DFT results

| formula | system | functional | remark | surface-normal component of the infrared intensity per cell [km/mol] |
|---|---|---|---|---|
| α-cristobalite SiO2(101) slab bearing 4.9 single silanols (≡Si-OH) per square nanometer of surface | band of the Si-O stretch of O bonded to Ir and Si (mixed with the rock of CH2 bonded to two C; 2 modes per cell) at the reacting site after the step O-H* + Ir(EtCp)(cod) → O-Ir(cod)* + EtCpH (cod = 1,5-cyclooctadiene), 1.6 nm² cell | r2SCAN+rVV10 | not checked against measurements; the product may have lower forms | 130 |